Calculations on C38H30N2O2 in P-1, no. 2 with r2SCAN+rVV10 yield an electron mass (at 6° from a) of 5.3 m_e and an electron mass (at 6° from the normal to the ac plane) of 36 m_e. Calculations on C10H6O4N4 in Fmmm, no. 69 with r2SCAN with spin–orbit coupling yield a valence spin splitting of 0.00 meV, a valence spin splitting coefficient α of 0.00 eV Å, a conduction spin splitting of 0.00 meV and a conduction spin splitting coefficient α of 0.00 eV Å. With HSE06, we obtain for RbIn2UBr6 in R3 a sizes of the largest moments within atomic spheres (U) of 2.78 μB. Calculations on CuAu4Zn2Ge in R-3m with r²SCAN yield a colour CIELAB (L*) of 88, a colour CIELAB (a*) of 0.00, a colour CIELAB (b*) of 3 and a colour CIELAB (C*) of 4.